First-principles data

[optB88-vdW] L11 PdPt: calculated E_gap = 0.00 eV
[LAK] BaSrAu2 in P4/mmm: E_f = -0.86 eV per atom
[r2SCAN+rVV10] Mn2Sr2BaO8 in R3m: electron band mass = 1.94 m_0
[LDA+U] CuCoBa4O6 in C2/m: net magnetization = 0.16 Bohr magnetons per atom